PBEsol predicts that Zn₂GaAl₃O₈ in Cm, No. 8 (+3% strain applied along the [010] axis) has an energy difference ΔE with respect to the unstrained lattice of 4.244 meV atom⁻¹ and a uniaxial stress (+ tensile, − compressive) of 4.600 GPa.